First-principles data

Compound, Space group, System, Functional, Remark, Mean electron effective mass [electron masses]
indium gallium aluminum oxide (InGaAl2O6), Cm, "(100) in-plane biaxial strain of +4.5%, no out-of-plane cell relaxation", PBE+D3(BJ), -, 0.28
gallium aluminum phosphide (GaAlP2), P-4m2, -, LDA, doubtful, 0.47